- bilayer of ZrSSe (S-Zr-Se from the bottom) on ZrSSe (Se-Zr-S from the bottom) with its upper layer shifted 7/12 of the cell's long diagonal from AcB BaC stacking, sites lettered from the bottom, anions in capitals, AcB CbA is at 1/3: r2SCAN+rVV10 (remark: not checked against measurements) E_rel (reference: AcB CbA stacking) -10.11 meV per unit cell, interlayer gap Δz between the interfacial atomic planes 3.077 angstrom